Calculated properties

Formula, System, Method, Remark, Result
"thermal ALD of Mo on Mo(321) from Mo(N(CH3)2)4, then Al(CH3)3", "doses: 10 Pa for 2 s then 100 Pa for 10 s, with 5 s purges", a mean-field microkinetic model on RPBE//rev-vdW-DF2 (worse than guessing on published processes), "this model missed its lab check; every site acts as a step edge in the model; the model has no sink for the precursor's carbon, so any that stays limits growth; saturation is unsure, as dense layers rebuild the surface; no growth of Mo, with solid C favoured; that may be false, as this functional puts deposition too far uphill; not yet steady", net areal density of Mo atoms added per cycle at 400 °C 0.00 atoms/nm²
"thermal ALD of MoSi2 on Si-terminated hexagonal MoSi2(10-11) from Mo((CH3)3CN)2(N(CH3)2)2, then Si2Cl6, then H2", "doses: 10 Pa for 2 s then 100 Pa for 10 s then 100 Pa for 10 s, with 5 s purges", a mean-field microkinetic model on RPBE//rev-vdW-DF2 (worse than guessing on published processes), "this model missed its lab check; growth from the precursor alone may be false; the model has no sink for the precursor's carbon, so any that stays limits growth; some by-products' volatility is assumed; saturation is unsure, as dense layers rebuild the surface; no growth of MoSi2; that may be false, as this functional puts deposition too far uphill", net areal density of Mo atoms added per cycle at 100 °C 0.00 atoms/nm²; net areal density of Si atoms added per cycle at 100 °C 0.00 atoms/nm²; net areal density of Mo atoms added per cycle at 200 °C 0.00 atoms/nm²; net areal density of Si atoms added per cycle at 200 °C 0.00 atoms/nm²; net areal density of Mo atoms added per cycle at 300 °C 0.00 atoms/nm²; net areal density of Si atoms added per cycle at 300 °C 0.00 atoms/nm²
"thermally activated (plasma-free) ALD of Mo5Si3 on Mo5Si3(110) with Si termination, exposures in the order MoCl4, SiHCl3, H2", "doses: 10 Pa for 2 s then 100 Pa for 10 s then 100 Pa for 10 s, with 5 s purges", a mean-field microkinetic model on optB88-vdW//rev-vdW-DF2 (worse than guessing on published processes), "this model missed its lab check; some by-products' volatility is assumed; no growth of Mo5Si3; that may be false, as this functional puts deposition too far uphill", net areal density of Mo atoms added per cycle at 200 °C 0.00 atoms/nm²; net areal density of Si atoms added per cycle at 200 °C 0.00 atoms/nm²; net areal density of Mo atoms added per cycle at 400 °C 0.00 atoms/nm²; net areal density of Si atoms added per cycle at 400 °C 0.00 atoms/nm²